DFT results

ordered MgGe0.5Si0.5O3 in #146, neutral Mg monovacancy (VMg) (site 2 of 2), 40-atom cell, μ_i = μ_i(pure element) / PET-OMat-S (machine-learned potential) / formation energy 8.1 eV
indium monoarsenide in #156, neutral In monovacancy (VIn), supercell size: 36 atoms, chemical potential limit: As-rich / r2SCAN+D3(BJ) (remark: doubtful: it includes the strain energy of another functional's geometry) / formation energy 3.2 eV
MgY in #187, neutral Mg-on-Y antisite defect (MgY) (next to 12 Y), supercell size: 24 atoms, chemical potential limit: Mg-rich / r2SCAN / formation energy -0.1 eV
AgAl3 in Cmmm, neutral Al-on-Ag antisite, 32-atom cell, Ag-rich / PBEsol / formation energy 0.2 eV
SnGe3 in P3m1, neutral Sn-on-Ge antisite (site 5 of 6), 32-atom cell, Ge-rich / PET-MAD-S 1.6 (machine-learned potential) / formation energy -0.3 eV
ordered TiSnS3.5Te0.5 in #6, neutral S monovacancy (VS) (site 7 of 7), 24-atom cell, μ_i = μ_i(pure element) / PET-OMat-S (machine-learned potential) (remark: doubtful: it includes the strain energy of another functional's geometry) / formation energy 1.3 eV
ThIr2Si2 in P4/nmm, neutral Ir vacancy (4-fold site), 30-atom cell, from the pure elements / PET-OMat-S (machine-learned potential) / formation energy 2.6 eV
potassium hexahydridoplatinate(IV) in #225, neutral H monovacancy (VH), 36-atom cell, μ_i = μ_i(pure element) / PBE / formation energy 1.4 eV
Ge3SSeTe in P3m1, neutral Ge-on-S antisite, 24-atom cell, from the pure elements / LAK (remark: doubtful: it includes the strain energy of another functional's geometry) / formation energy 1.4 eV
ordered NaCl0.5Br0.5 in #166, neutral Na monovacancy (VNa), 28-atom cell, μ_i = μ_i(pure element) / r2SCAN+rVV10 / formation energy 4.9 eV
Se4SnTi in #164, neutral Ti monovacancy (VTi), 24-atom cell, μ_i = μ_i(pure element) / LDA / formation energy 5.2 eV
MoNbS2Se2 in #187, neutral Nb monovacancy (VNb), 24-atom cell, μ_i = μ_i(pure element) / SevenNet-l3i5 (machine-learned potential) (remark: doubtful: it includes the strain energy of another functional's geometry) / formation energy 5.2 eV
Ga5N2As3 in Cm, neutral As vacancy (site 1 of 2), 30-atom cell, from the pure elements / PBEsol+D3(BJ) (remark: doubtful: it includes the strain energy of another functional's geometry) / formation energy 1.9 eV
Mn5O8 in #12, neutral Mn self-interstitial (Mn_{i}), supercell size: 26 atoms, chemical potential limit: Mn-rich / r2SCAN (remark: doubtful: it includes the strain energy of another functional's geometry) / formation energy 0.6 eV
AsGa3Sb2 in #44, neutral As-on-Ga antisite defect (AsGa) (next to 2 As and 2 Sb), 30-atom cell, μ_i = μ_i(pure element) / PET-OMAD-S (machine-learned potential) / formation energy 1.4 eV
MgO3Zn2 in #8, neutral Mg-on-Zn antisite defect (MgZn) (site 3 of 4), 36-atom cell, μ_i = μ_i(pure element) / MACE-MPA-0+D3(BJ) (machine-learned potential) / formation energy -2.5 eV
In5Ta6 in #194, neutral In monovacancy (VIn) (next to 8 Ta), supercell size: 44 atoms, chemical potential limit: Ta-rich / PBE / formation energy 2.5 eV
ordered ZrGeSe0.5S0.5 in #99, neutral Ge-on-Zr antisite defect (GeZr) (next to 4 Ge, 4 S and 1 Se), 24-atom cell, μ_i = μ_i(pure element) / LDA / formation energy 4.0 eV
ordered Ta0.5Nb0.5P in #44, neutral P self-interstitial (P_{i}), 32-atom cell, μ_i = μ_i(pure element) / optB88-vdW (remark: doubtful: it includes the strain energy of another functional's geometry) / formation energy 4.1 eV
LiOH, neutral Li vacancy in a sheet, 24-atom cell, from the pure elements / SCAN (remark: doubtful: it includes the strain energy of another functional's geometry) / formation energy 5.5 eV
epsilon-Ti2N in P42/mnm, neutral Ti vacancy, 24-atom cell, N-rich / r2SCAN / formation energy 1.7 eV
La5O9Y in #8, neutral La monovacancy (VLa) (site 1 of 5), 45-atom cell, μ_i = μ_i(pure element) / PBE (remark: doubtful: it includes the strain energy of another functional's geometry) / formation energy 12.1 eV
ordered Cd0.75Zn0.25S0.75Se0.25 in #156, neutral S monovacancy (VS) (site 3 of 3), 32-atom cell, μ_i = μ_i(pure element) / PBEsol / formation energy 3.0 eV
LuTiSi in P4/nmm, neutral O interstitial, 24-atom cell, from the pure elements / MACE-MPA-0 (machine-learned potential) / formation energy -4.1 eV
In4Se3S in P3m1, neutral Se-on-S antisite, 32-atom cell, from the pure elements / PBE+D3(BJ) / formation energy 0.2 eV
MoSi6W2 in #69, neutral Mo-on-Si antisite defect (MoSi) (next to 1 Mo, 5 Si and 4 W), 27-atom cell, μ_i = μ_i(pure element) / PBEsol / formation energy 3.7 eV
trigonal tellurium in #152, neutral interstitial H (H_{i}), 27-atom cell, μ_i = μ_i(pure element) / r2SCAN+D4 (remark: doubtful: it includes the strain energy of another functional's geometry) / formation energy 1.1 eV
As3GaIn2 in #119, neutral Ga monovacancy (VGa), 30-atom cell, μ_i = μ_i(pure element) / MACE-MPA-0 (machine-learned potential) / formation energy 2.0 eV
Cd5Sn in #155, neutral Cd monovacancy (VCd) (next to 9 Cd and 3 Sn), supercell size: 24 atoms, chemical potential limit: Sn-rich / LDA (remark: doubtful: it includes the strain energy of another functional's geometry) / formation energy 0.3 eV
ordered Hf0.125Ti0.875Si in #6, neutral Ti monovacancy (VTi) (site 2 of 7), 32-atom cell, μ_i = μ_i(pure element) / PET-MAD-S 1.6 (machine-learned potential) / formation energy 3.2 eV
N5NbTi4 in #12, neutral Ti monovacancy (VTi) (site 1 of 2), 30-atom cell, μ_i = μ_i(pure element) / PBEsol / formation energy 3.3 eV
iridium monosilicide in #198, neutral Ir monovacancy (VIr), supercell size: 32 atoms, chemical potential limit: Ir-rich / PBE (remark: doubtful: it includes the strain energy of another functional's geometry) / formation energy 1.0 eV